a-In-Zn-O (cation ratio In:Zn = 1:2), In atom (bonded to 5 O at 2.10 to 2.24 Å), defect-free, quenched sample 4 by r²SCAN with semicore states (remark: such values missed their lab check, which had only other elements; a learned potential made the glass) => quadrupole coupling C_Q of ¹¹⁵In -132 MHz
amorphous In-Zn oxide (In:Zn = 1:1), In atom (bonded to 6 O at 2.11 to 2.34 Å), defect-free, quenched sample 5 by r²SCAN with semicore states (remark: such values missed their lab check, which had only other elements; a learned potential made the glass) => quadrupole coupling C_Q of ¹¹⁵In -95 MHz
a-In-Ga-O (cation ratio In:Ga = 1:2), In atom (bonded to 6 O; 2.95 Å from the defect) at interstitial H (charge +1; as a hydroxyl; nearest metals Ga at 2.4 Å, In at 2.6 Å, In at 2.7 Å, In at 2.9 Å and Ga at 3.1 Å) by LAK on r²SCAN geometries (remark: such values missed their lab check, which had only other elements; a learned potential made the glass; the sign means little, as η is near 1) => quadrupole coupling C_Q of ¹¹⁵In -146 MHz
a-In-Ga-O (cation ratio In:Ga = 1:1), In atom (neighbours O at 2.05, 2.08, 2.17 and 2.24 Å; H at 1.75 Å; nearest metal Ga at 3.14 Å; 1.75 Å from the defect) at an O vacancy with one H 3.4 Å away (charge -1; as H on metal; the missing O was bonded to 3 In and 1 Ga; the metals nearest to the vacant site are In at 1.5 Å, In at 2.0 Å, Ga at 2.2 Å, In at 3.3 Å and Ga at 3.6 Å) by LAK on r²SCAN geometries (remark: such values missed their lab check, which had only other elements; a learned potential made the glass; metals trap two of the electrons, and in HSE06 such forms are almost never as stable as charge +1) => quadrupole coupling C_Q of ¹¹⁵In -229 MHz, field-gradient asymmetry η 0.49
a-InGaZnO (In:Ga:Zn = 3:2:1), In atom (bonded to 5 O at 2.11 to 2.21 Å), defect-free, quenched sample 6 by r²SCAN with semicore states (remark: such values missed their lab check, which had only other elements; a learned potential made the glass; the sign means little, as η is near 1) => quadrupole coupling C_Q of ¹¹⁵In 171 MHz
a-In-Ga-O (cation ratio In:Ga = 3:1), In atom (with a share of the trapped electrons; neighbours O at 2.03, 2.15, 2.21, 2.34 and 2.48 Å; nearest metal In at 2.91 Å; 2.78 Å from the defect) at interstitial H (charge -1; as a hydroxyl; nearest metals In at 2.4 Å, In at 2.6 Å, In at 2.8 Å, In at 2.8 Å and In at 3.5 Å) by r2SCAN meta-GGA (remark: such values missed their lab check, which had only other elements; a learned potential made the glass; it may ionize in a larger cell; metals trap two of the electrons, and in HSE06 such forms are almost never as stable as charge +1; includes a lasting rearrangement of the glass) => quadrupole coupling C_Q of ¹¹⁵In -202 MHz, field-gradient asymmetry η 0.17
a-InGaZnO (In:Ga:Zn = 4:1:1), In atom (bonded to 6 O at 2.07 to 2.36 Å), defect-free, quenched sample 6 by LAK on r²SCAN geometries (remark: such values missed their lab check, which had only other elements; a learned potential made the glass; the sign means little, as η is near 1) => quadrupole coupling C_Q of ¹¹⁵In -142 MHz
amorphous In-Zn oxide (In:Zn = 2:1), In atom (bonded to 5 O at 2.09 to 2.24 Å), defect-free, quenched sample 5 by r²SCAN with semicore states (remark: such values missed their lab check, which had only other elements; a learned potential made the glass) => quadrupole coupling C_Q of ¹¹⁵In 205 MHz